Calculated properties

VTaO<sub>4</sub> [P-4m2]
functional: PBE
magnetic moment per atom: 0.33 μB/atom